DFT results

trigonal SbB3P2As2 (P3m1, trigonal), on the lattice of AlB3P2As2 by DFT-HSE06 -> D(E) averaged from about 0.2 eV below to about 0.2 eV above E_F 0.256 states/eV per atom
altaite (PbTe), +1.5% uniaxial strain along [110] by DFT-r2SCAN (remark: doubtful) -> average high-frequency dielectric constant 22.56, zero-frequency electronic refractive index (directional average) 4.749 [experiment: PbTe (Fm-3m): electronic permittivity 34.2 (5.6e+16 carriers per cm³, 300 K, p-type); unstrained PbTe (Fm-3m): refractive index 5.48 (at 18520 nm)]
orthorhombic BaSrPt2Ge6 (Amm2, orthorhombic) by DFT-PBEsol -> D(E) averaged from about 0.2 eV below to about 0.2 eV above E_F 0.321 states/eV per atom
rhombohedral Mo4Se3 (R-3m, rhombohedral), on the lattice of Bi4Se3 by DFT-r2SCAN -> D(E) averaged from about 0.2 eV below to about 0.2 eV above E_F 0.371 states/eV per atom, degree of spin polarisation around E_F 56.07 %, maximum site-projected spin moment 2.709 μ_B
rhombohedral In5PAs2Sb2 (R3m, rhombohedral) by rMS-RPBEl (remark: doubtful: it includes the strain energy of another functional's geometry) -> formation energy per atom -0.15 eV/atom
monoclinic BiAs2PS6 (Pm, monoclinic) by PET-MAD-S 1.6+D3(BJ) (machine-learned potential) -> highest Γ-point phonon frequency of the simulation cell 460.2 cm^-1
orthorhombic K2Li2HfTe4 (C222, orthorhombic) by DFT-r2SCAN -> low-frequency dielectric constant 10.3
rhombohedral Mg3Zn2O5 (R-3m, rhombohedral), at 4 GPa by rigid-ion Morse (force field) -> mean atomic volume 9.1 Å^3/atom